Computed values

When a slab model of the tetragonal ZrO2 (101) surface (P42/nmc, free-standing, 5 cation layers) (Miller indices referred to a 3.6 × 3.6 × 5.2 Å cell, 1 H2O adsorbed per 45 Å² surface cell on each side) is calculated with r2SCAN+rVV10 (remark: not checked against measurements), the surface stress along the cell's 7.19 Å edge (positive if tensile) is 2.16 N/m, the surface stress perpendicular to the cell's 7.19 Å edge (positive if tensile) is 3.24 N/m and the magnitude of the shear surface stress along the cell's 7.19 Å edge is 0.99 N/m.
We ran HSE06 hybrid DFT on a Bi-on-Si substitution (Bi_Si) in ordered Ge0.25Si0.75 (P-4m2) (ordered alloy, 2g site coordinated by 2 Si and 2 Ge, mean distance 2.38 Å) (remark: a further charge may be stable; this method missed its lab check) and found that its highest stable charge is 1 e and its lowest stable charge is 0.00 e.